Simulation summary

## amorphous ternary oxide containing gallium and zinc in a mole ratio of 1 to 5, O atom (bonded to 1 Ga and 3 Zn; 2.49 Å from the defect) (the lower in shift of 2 such) at an O vacancy holding one H (charge +1; as H on metal; the missing O was bonded to 5 Zn; nearest metals Zn at 1.9 Å, Zn at 2.3 Å, Zn at 2.3 Å, Zn at 2.4 Å and Zn at 2.7 Å)
r²SCAN results
remark: not checked against measurements; a learned potential made the glass; without the cell's charged background, about 0.2 eV higher per unit of positive charge; with the core hole its sign may differ
initial-state O 1s binding-energy shift (relative to its element's mean in the defect-free film): 0.28 eV
initial-state O 1s binding-energy shift (relative to the same atom without the defect): -0.14 eV

## F_i near the a-HfO2/a-InGaZn4O7 interface, depth of 1.9 Å in amorphous HfO2 from interface 1, 3 Hf neighbor(s) in charge state +1, 4 Hf neighbor(s) in charge state -1
TASK results
remark: one site in one model; the glass itself may hold the carrier; includes a wider rearrangement of the stack; involves a charge at which the stack's own anions bond to each other; the defect moves or rebonds away from this site; the same calculation in HSE06 missed its lab check
transition level above valence band of amorphous InGaZn4O7 (+1/-1): 0.26 eV

## Zr(NEtMe)4 adsorbed on fluorinated rutile SnO2(110), with 4.7 terminal F and 4.7 bridging F per nm², coverage 0.58 per nm², reacted: its Zr on 2 F, rearranged, and in the adsorbate 1 N-N bond formed
RPBE-D3//r2SCAN+rVV10 results
remark: not checked against measurements; electrons probably enter the slab's conduction band, so it's sensitive to the cell and method; depends on the slab's thickness; other products may be lower
reactive adsorption energy from the gas (negative if exothermic): -3.80 eV

## TiO2 with an amorphous structure, reaction Ti-O + CH3OH → Ti-OCH3 + H-O of one molecule with one Ti-O bond, mean from a sample of 3 typical bonds
PBE0-D3(BJ) on r2SCAN+rVV10 geometries results
remark: the same calculation in r2SCAN+rVV10 missed its lab check on reaction energies; a learned potential made the glass; the search is unsure in glasses with a metal; at some sites the attacked bond doesn't fully break
reaction energy (from the free gas and the empty glass, negative if favourable): 2.62 eV

## Cl adatom on Si-terminated tetragonal WSi2(112) at an initial O coverage of 2.4 nm⁻², surface cell area 1.24 nm²
optB88-vdW//rev-vdW-DF2 results
remark: the same calculation in rev-vdW-DF2 missed its lab check on clean surfaces; the surface itself rearranges; the layer has a lower arrangement that the search missed
adsorption energy (negative if bound): -3.99 eV
change in adsorption energy from the clean surface (positive if weaker): -0.19 eV

## gallium nitride (GaN), gold atom occupying a gallium lattice site (Au_{Ga}), q = +1, S = 3/2, approximately C_3v symmetry
HSE06 results
net spin on all the Au atoms: 0.80 electrons
net spin on all the Ga atoms: 0.02 electrons
net spin on all the N atoms: 2.18 electrons

## amorphous In-Ga-Zn oxide (In:Ga:Zn = 5:1:6), O atom (bonded to 2 In and 2 Zn; 2.85 Å from the defect) at an O vacancy holding two H (charge 0; as two H on metals; the missing O was bonded to 1 In and 2 Zn; nearest metals Zn at 1.9 Å, In at 2.1 Å, Zn at 2.1 Å, Zn at 2.8 Å and Zn at 3.0 Å)
r²SCAN results
remark: not checked against measurements; a learned potential made the glass; includes a lasting rearrangement of the glass; with the core hole its sign may differ
initial-state O 1s binding-energy shift (relative to its element's mean in the defect-free film): 0.04 eV
initial-state O 1s binding-energy shift (relative to the same atom without the defect): -0.01 eV

## a-In–Ga–Zn–O with cation ratio In:Ga:Zn = 1:3:6, Zn atom (bonded to 4 O; 3.72 Å from the defect) at interstitial H (charge -1; as a hydroxyl; nearest metals Zn at 2.3 Å, Zn at 2.5 Å, Ga at 2.6 Å, Ga at 2.6 Å and Zn at 2.7 Å)
r²SCAN results
remark: not checked against measurements; a learned potential made the glass; it may ionize in a larger cell; metals trap two of the electrons, and in HSE06 such forms are almost never as stable as charge +1; without the cell's charged background, about 0.2 eV higher per unit of positive charge; with the core hole its sign may differ
initial-state Zn 1s binding-energy shift (relative to its element's mean in the defect-free film): 0.16 eV
initial-state Zn 1s binding-energy shift (relative to the same atom without the defect): 0.05 eV

## interstitial hydrogen close to the interface between Al2SiO5 and GaN(0001), 2.5 Å into the amorphous Al2SiO5 from interface 1, the Ga face, (0001), of GaN against Al2SiO5, bonded to 1 O at charge +1, bonded to 1 Al + 1 Si at charge -1, Fermi level at the VBM of GaN, against H2 molecules
HSE06 results
remark: one site in one model; includes a wider rearrangement of the stack; not checked against measurements
formation energy (charge -1): 3.84 eV

## (001)-oriented Si with an otherwise H-saturated 2×1 surface reconstruction, reaction GeCl3* + H* → GeCl2* + HCl(g) (elimination from an adsorbed fragment; the group's Cl leaves with the other site's H) at neighbouring atoms of two dimers in one row (Ge-GeCl3 and Ge-H), 2.36 nm² supercell
RPBE//r2SCAN+rVV10 results
remark: not checked against measurements; the path ends above the lowest product, and the step's own rise may be far lower; the path's product lies well above the lowest
overall barrier (largest rise from any state to a later one, desorption included): 1.93 eV

## wurtzite AlN (P63mc), Li on Al's site next to Si on Al's site, charge 0, C1 symmetry, atom: the defect's Li, with 4 N as neighbours
r²SCAN results
single-atom (Einstein) wavenumber (stiffest axis, with all other atoms held): 520 cm-1
single-atom (Einstein) wavenumber (middle axis, with all other atoms held): 492 cm-1
single-atom (Einstein) wavenumber (softest axis, with all other atoms held): 349 cm-1

## alpha-alumina (#167), vacancy–yttrium defect pair (V_{O}–Y_{Al}), lowest formation energy configuration for each q
r²SCAN results
remark: not checked against measurements
relaxation volume (charge +2, Fermi level at the valence band top): 12.5 Å³
relaxation volume (charge +2, Fermi level at the conduction band bottom): 28.4 Å³
slope of the formation energy with tensile biaxial strain in the (001) plane (charge +2, Fermi level at the valence band top): -63 meV/%
slope of the formation energy with tensile strain under uniaxial stress along [100] (charge +2, Fermi level at the valence band top, minimum over orientations): -43 meV/%
slope of the formation energy with tensile strain under uniaxial stress along [100] (charge +2, Fermi level at the valence band top, maximum over orientations): 0 meV/%

## (001)-oriented polar orthorhombic ZrO2 (space group Pca2_1) between short-circuited carbon-terminated TiC(111) electrodes, 8 cation planes thick, rock-salt TiC strained to fit the film, single domain, polarization counted from cubic fluorite, polarity named as it started, at the interface that the polarization points toward
r2SCAN+rVV10 results
remark: not checked against measurements; the film didn't stay uniform, so its phase and any polarization are only the starting ones; an electrode reconstructed; an interface reacted; the film reconstructed here
distance from the film's outermost cations to the electrode's first plane: 1.43 Å
buckling of the electrode's first plane: 1.10 Å
Bader charge of the nearer half of the electrode: -2.53 e/nm²
mean Bader charge of the film's outermost O: -1.30 e
greatest height of the film's O beyond its outermost cations: 1.84 Å

## Ta4N5 (#87), fluorine interstitial defect (F_{i}), HF/H2 atmosphere at 1 bar per gas, in the absence of compound formation
RPBE on rescaled r2SCAN geometries results
remark: not checked against measurements
log10 of the solubility in F atoms per host atom (100 °C): -51.3
log10 of the solubility in F atoms per host atom (400 °C): -30.6
log10 of the solubility in F atoms per host atom (800 °C): -20.9

## AlN (space group P63mc) doped with 3.0×10²¹ cm⁻³ S (6.25% of the N sublattice), neutral dopants in a periodic supercell, undoped r2SCAN lattice parameters, without SOC
HSE06 on r2SCAN geometries results
remark: not checked against measurements
theoretical band gap of the undoped host: 5.584 eV

## hydroxylated monoclinic HfO2(-111), with 2.3 terminal OH and 2.3 bridging OH per nm², band of the rock of CH3 bonded to Al (mixed with the rock of CH3 bonded to Al and Hf; 2 modes per cell) at the reacting site after the step O-H* + AlMe3 → O-AlMe2* + CH4, 1.3 nm² cell
rev-vdW-DF2 results
remark: such values missed their lab check in r2SCAN+rVV10; the product may have lower forms
harmonic wavenumber (intensity-weighted mean): 672 cm-1

## hydrolytic cleavage of the indium–phosphorus bond of the InP model compound InCl2(H2O)-PH2 by H3O⁺ in aqueous acid, hydrolytic pathway, 1 M etchant, 3 added explicit waters
PBE0-D3(BJ)/SMD//B3LYP-D4 results
remark: this method missed its lab check; the metal has fewer neighbors than in many solids, so may react far more easily than its film; the metal may hold too few waters; ωB97M-V's barriers on metals are below measured ones
Gibbs energy barrier at 25 °C (largest rise from the reactants or any minimum reached first): 57.7 kJ/mol
log10 of the Eyring rate per bond in s⁻¹ (25 °C, 1 mol/L of etchant): 2.7

## 1.4×10²¹ cm⁻³ Zn-doped GaAlAs2 (P-4m2 host, Al-site dopant fraction 12.5%), ordered alloy supercell, periodic charge-neutral doping, pristine r2SCAN lattice constants, SOC not included
r²SCAN results
remark: the same calculation in HSE06 missed its lab check
rise of the absorption edge: 0.266 eV
optical effective mass of the holes: 0.506 m_e
unscreened plasma energy: 1.93 eV

## FeCl2(10-14), reaction Fe(CH3)* + Cl* + CH4(g) → Fe(CH3)2* + HCl(g) at a top Fe atom (originally bonded to 5 Cl), 1.50 nm² cell
RPBE//r2SCAN+rVV10 results
remark: not checked against measurements; another spin state is close in energy; includes a rearrangement of the surface; its electronic state is in doubt
reaction energy of the ligand's uptake: 1.10 eV

## monoclinic ZrO2 (P21/c), Hf on Zr's site next to Hf on Zr's site, charge 0, atom: Hf with 7 O at 2.04 to 2.25 Å, part of the defect
HSE06 ΔSCF on r2SCAN geometries results
remark: such values missed their lab check, which had only other elements; the frozen core may make Hf's shifts 10 to 20% too large
core-level Hf 4f binding-energy shift (relative to Hf on Zr's site at charge 0): 0.00 eV

## exit-channel complex of the gas-phase MoO2F2 + BCl3 → MoO2ClF + BCl2F ligand exchange, spin-zero state
ωB97X-D3(BJ) results
B-F distance (bond that the reaction forms): 1.32 Å
B-F Mayer bond order (bond that the reaction forms): 1.24

## a 6-atom Sb cluster on monolayer 1T-HfS2, lowest heaped or upright form
r2SCAN+rVV10 results
shortest Sb-Sb distance within the cluster: 2.85 Å
shortest distance to a surface S atom: 3.60 Å
net Bader charge on the cluster: 0.17 e
net Hirshfeld spin moment on the cluster: 0.0 μB
adhesion energy against the free cluster frozen in this shape (positive if bound): 0.79 eV

## amorphous In-Ga-Zn oxide (In:Ga:Zn = 1:4:1), Ga atom (bonded to 5 O; to 6 O without the defect; 2.34 Å from the defect) at an O vacancy holding one H (charge +1; as H on metal; the missing O was bonded to 1 In, 2 Ga and 1 Zn; nearest metals Ga at 1.8 Å, Zn at 2.1 Å, Ga at 2.3 Å, In at 2.4 Å and Ga at 3.5 Å)
LAK on r2SCAN geometries results
remark: such values missed their lab check; a learned potential made the glass
quadrupole coupling C_Q of ⁷¹Ga: 18.1 MHz

## an O vacancy near the interface of Si2N2O on Si(001), 0.3 Å into the amorphous Si2N2O from interface 1, at a site bonded to 2 Si, Fermi level at the VBM of Si, against O2 molecules
r²SCAN results
remark: one site in one model; includes a wider rearrangement of the stack; not checked against measurements
formation energy (charge 0): 5.22 eV